amorphous GaZnO_x (Ga/Zn = 2/1), O atom (bonded to 2 Ga and 1 Zn; 3.64 Å from the defect) at interstitial H (charge +1; as a hydroxyl; nearest metals Ga at 2.4 Å, Zn at 2.5 Å, Zn at 2.6 Å, Ga at 2.8 Å and Ga at 3.1 Å) by LAK on r2SCAN geometries (remark: such values missed their lab check; a learned potential made the glass) → electric quadrupole coupling constant C_Q of the O-17 nucleus 5.24 MHz
N-vacancy defect near the interface between Al$_2$O$_3$ and Al$_{0.25}$Ga$_{0.75}$N(0001), 6.1 Å into the Al0.25Ga0.75N from interface 2, the N face, (000-1), of Al0.25Ga0.75N against Al2O3, at a site bonded to 1 Al + 3 Ga by HSE (remark: one site in one model) → d(Ga–Ga), shortest across the vacancy in the +3 charge state 3.89 Å
free-standing (100) slab of nonpolar orthorhombic (Pbcn) Hf$_{0.5}$Zr$_{0.5}$O$_2$ with 6 cation layers, indexed on a 4.9 × 5.7 × 5.2 Å cell, Hf and Zr in alternate planes, at -3% biaxial strain, bare by one-shot HSE06 on r2SCAN+rVV10 orbitals and geometries (remark: this method missed its lab check; it may have no barrier to the lower form; only metastable; the k-mesh can miss a band edge) → ionization energy from the bulk VBM at the surface with the higher vacuum level 8.80 eV, bulk-referenced IP of the surface with the lower vacuum energy 8.55 eV
β-Ga$_2$O$_3$ (space group C2/m), Hg substituting for Ga (HgGa), charge +1, spin 1, on the Ga site with 6 O at a mean 2.00 Å, about Cs symmetry, nucleus: Ga with 4 O at 1.82 to 1.86 Å, 3.39 Å from the atom with the most spin, mean of 2 alike by PBEsol on HSE06 geometries → nuclear quadrupole coupling constant (NQCC) of gallium-69 14.6 MHz, local spin population from Voronoi analysis 0.001 electrons